1. amorphous GeO2, reaction Ge-O + HBr → Ge-Br + H-O of one molecule with one Ge-O bond, at one 1.76 Å bond picked as typical, with the attacked Ge bonded to 4 O, and the leaving O to 2 Ge at an angle of 116° to the bond: transition-state theory on r2SCAN+rVV10 (remark: not checked against measurements; a learned potential made the glass; the highest of 2 saddles; rough, as the saddle's unstable mode wasn't resolved; the attacked bond doesn't fully break; no tunnelling or back reaction) lg A at 900 °C (prefactor A in s⁻¹, incl. ZPVE contribution) 11.5
2. C_O with added H near the a-HfO2/a-InGaZnO4 interface, z = 1.0 Å into amorphous InGaZnO4, with z = 0 at interface 2: HISS (remark: one site in one model; shallow levels aren't counted; the passivant doesn't stay bonded at the defect; includes a wider rearrangement of the stack) preferred charge state for a Fermi level at the valence band top of amorphous InGaZnO4 7 e, stable charge state with the Fermi level at the conduction band minimum of a-InGaZnO4 5 e
3. F-43m InAs host with titanium incorporated at 3.12% of the indium lattice positions (5.6×10²⁰ cm⁻³), dopants neutral and periodically arranged, cell fixed at undoped r2SCAN+rVV10, Wyckoff site symmetry -42m, no SOC: TASK on r2SCAN geometries (remark: not checked against measurements; another form is close in energy, and other methods may prefer it) mean energy of the majority-spin Ti d level in the conduction band above the valence band edge 1.76 eV, lower edge of the majority-spin Ti d band in the conduction band relative to the VBM 1.24 eV, top of the majority-spin Ti d level in the conduction band above the valence band edge 2.52 eV, occupation of the majority-spin Ti d level in the conduction band 0.0 %, Ti contribution to the Ti d level in the conduction band, majority-spin channel 61 %
4. Si3N4/Si(001), N atom (bonded to 3 Si at 1.74 to 1.79 Å; 2.7 Å from the defect's centre; 0.4 Å into the Si from the interface) at an N vacancy with added 2 F (charge 0; spin moment 1 μB; at the interface) in a stack: r2SCAN ΔSCF on HSE06 geometries (remark: atoms' shifts narrowly missed their lab check; one small model of the interface; the mean of any spin-split line; includes this model's interface dipole) nitrogen 1s binding energy minus its average over the interior of the amorphous Si3N4 lacking the defect -0.30 eV
5. B4 zinc(II) oxide, S dopant on an O site, charge 0, C3v symmetry, local vibrational mode: the highest of 2, 2-fold degenerate, in a phonon gap: RPBE at r2SCAN's lattice (remark: its lab check passed, but had no case like this) vibrational frequency in the harmonic approximation 366 1/cm
6. a shorted capacitor of polar (Pca21) HfO2 (111) between Ru(0001) electrodes, 6 cation planes thick, hcp Ru strained to fit the film, abrupt single-domain model, polarization counted from cubic fluorite, with 1/2 H added for each outermost cation at its top interface, polarized toward the top interface, planes counted from the interface that the polarization points away from: r2SCAN+rVV10 (remark: not checked against measurements) average Bader charge of the cations in cation plane 1 2.57 e, average Bader charge of the cations in cation plane 2 2.66 e, average Bader charge of the cations in cation plane 3 2.66 e, average Bader charge of the cations in cation plane 4 2.66 e, average Bader charge of the cations in cation plane 5 2.66 e, average Bader charge of the cations in cation plane 6 2.55 e
7. β-Si3N4(0001) surface with 6.0 NH2/nm² and 6.0 NH/nm², reaction N-H* + Mg(EtCp)2 → N-Mg(EtCp)* + EtCpH (first ligand exchange), slab area 1.50 nm² per cell: transition-state theory on HSE06-D3(BJ)//r2SCAN+rVV10 (remark: r2SCAN+rVV10 missed its lab check on barriers) common logarithm of the rate coefficient in s⁻¹ for reaction from the adsorbed state at T = 100 °C -4.4, common logarithm of the rate coefficient in s⁻¹ for reaction from the adsorbed state at T = 200 °C -0.8, common logarithm of the rate coefficient in s⁻¹ for reaction from the adsorbed state at T = 300 °C 1.5, common logarithm of the rate coefficient in s⁻¹ for reaction from the adsorbed state at T = 400 °C 3.1
8. unsupported (001) nanosheet comprising 6 cationic layers of t-HfO2 (P42/nmc), orientation given for a 3.6 × 3.6 × 5.2 Å bulk cell, each surface carrying 1 adsorbed HCl per 25 Å²: PBEsol on r2SCAN+rVV10 geometries (remark: not checked against measurements; the film left that phase as it relaxed, and what it became depends on the search; the bare film is only metastable) adsorption energy per HCl relative to the bare film (negative if favorable) -2.024 eV
9. α-quartz silicon dioxide [#154], Sn-S pair (Sn_Si–S_O), q = +3, S = 1/2, approximately C1 symmetry: r2SCAN on HSE06 geometries total spin-up minus spin-down population of the O atoms 0.38 electrons, total spin-up minus spin-down population of the S atoms 0.62 electrons, total spin-up minus spin-down population of the Si atoms 0.00 electrons, total spin-up minus spin-down population of the Sn atoms 0.00 electrons
10. gas-phase dissociation SbH2(NHtBu)⁺ → SbH2⁺ + NHtBu: ωB97M-V//ωB97X-D3(BJ) (remark: not checked against measurements; the ion is at best metastable) energy of dissociation at 0 K 3.15 eV
11. reaction SiH4* → SiH3* + H* on Si-terminated C54-TiSi2(111) precovered with 3.9 (Cp) per nm², cell cross-section 1.82 nm^2: rev-vdW-DF2 (remark: the layer has a lower arrangement that the search missed; the saddle has no imaginary mode on a rigid slab; the barrier may be too low, as DFT didn't follow the whole path) dTS(Si-H), breaking bond 2.53 Å, total net Bader charge of the adsorbed species in the TS geometry -0.97 e, ΔE_ZPE‡ for the forward reaction -0.03 eV
12. 2H-molybdenum(IV) sulfide [#194], Rh dopant on a Mo site: HSE06 (remark: less sure for a partly filled d or f shell) trap depth Ec − Et (-1/0) 0.68 eV
13. monoclinic-phase HfO2(010) capacitor with W(110) electrodes and 5.6 excess O atoms per nm², O atom (bonded to 1 Hf at 2.06 Å and 3 W at 2.08 to 2.19 Å; 2.9 Å from the defect's centre; 1.3 Å outside the electrode's outer plane) at C on O's site (1.5 Å outside the electrode's outer plane) in a stack: PBEsol ΔSCF on r2SCAN geometries (remark: atoms' shifts narrowly missed their lab check; one small model of the interface; the oxide's binding energies are probably too high) O 1s CEBE (zero at EF, scale calibrated to one measured line) 531.69 eV
14. clean monoclinic ZrO2(001) surface, surface Zr atom (bonded to 6 O, and to O of the adsorbate; 1.1 Å below the adsorbate-free surface's top heavy atom) beside reacted acetylacetone (enol) (split into C5H7O2 (on Zr) and H (on O)), θ = 0.93 nm⁻²: PBEsol ΔSCF on r2SCAN+rVV10 geometries (remark: its lab check passed, but had no case like this; the surface is metastable, as it has a lower form; its calibration, in a metal, may not carry over; other products may be lower; less sure for a transition metal in a compound) Zr 3d5/2 binding energy (referenced to the vacuum level of the adsorbate-free surface, calibrated to one measured line) 186.85 eV
15. gas-phase reaction HfCpCl3 + cyclo[OSiH2OSiH2OSiH2] → Hf(OSiH2OSiH2OSiH2(cyclo[CHCHCHCHCH]))Cl3, second reactant: a molecular model of a siloxane ring of three Si; surface modeled: silica: transition-state theory with Eckart tunneling on PBE0-D3(BJ)//ωB97X-D3(BJ) (remark: not checked against measurements; another of the model's groups binds in the highest saddle, which may lie too low) log10 k at 100 °C (high-pressure limit, k in cm³ molecule⁻¹ s⁻¹) -36.2, log10 k at 200 °C (high-pressure limit, k in cm³ molecule⁻¹ s⁻¹) -32.0, log10 k at 300 °C (high-pressure limit, k in cm³ molecule⁻¹ s⁻¹) -29.2, log10 k at 400 °C (high-pressure limit, k in cm³ molecule⁻¹ s⁻¹) -27.2
16. INT3 for the aqueous F⁻ cleavage of the Si-N bond in the SiF3-N(CH3)SiH3 cluster model of SiCN, 3 further explicit waters, etchant at 1 mol/L, associative path; at this point: adduct: B3LYP-D4/C-PCM r(Si–N_leaving) 2.027 Å, length of the new Si-O bond 1.742 Å, angle between the newly formed bond and the leaving-group bond 89 °